DFT results

Calculations on chalcopyrite zinc tin arsenide(110) with r2SCAN+rVV10 yield an adsorption energy of undissociated H2S with the run's XC functional of -0.86 eV.